Calculated properties

Within DFT (r2SCAN), the (10-10) facet of 4H-ZnS (16.7 Å thick film) (remark: doubtful: it includes the strain energy of another functional's geometry) is found to have a surface energy γ of 0.63 J/m².